Calculations on Sr3SnNb8O24 (space group P1) with DFT-HSE06 yield a calculated least direct gap of 3.16 eV and a calculated band gap with spin-orbit coupling of 3.02 eV.

With DFT-HSE06, we obtain for Li3InGeSe5 (space group Pna2_1) a calculated least direct gap of 2.77 eV and a calculated band gap with spin-orbit coupling of 2.67 eV.

Calculations on TlNbB2O6 (space group Pna2_1) with DFT-r2SCAN yield a bulk modulus of 38 GPa.

Calculations on Li2Cu4Cd4ZnIn4GeSe16 (space group Pmm2) with r2SCAN+rVV10 yield an energy of formation of -0.6 eV per atom.

Calculations on 2H-VSe2 (space group P63/mmc) with r2SCAN+rVV10 yield a density of 5.61 g/cm³, an energy above competing phases of 6 meV/atom and a cohesive energy of 4.30 eV/atom.

Calculations on ZnAl2SeS3 (space group Pnma) with r2SCAN+rVV10 yield a density of 3.22 g/cm³, an energy above competing phases of 89 meV/atom and a cohesive energy of 4.08 eV/atom.

With DFT-r2SCAN, we obtain for Ni9Pd2B10 (space group Pm-3m) a volume of 9 Å³ per atom.

With r2SCAN+rVV10, we obtain for Tl4TiS4 (space group P21/m) an energy of formation of -0.8 eV per atom.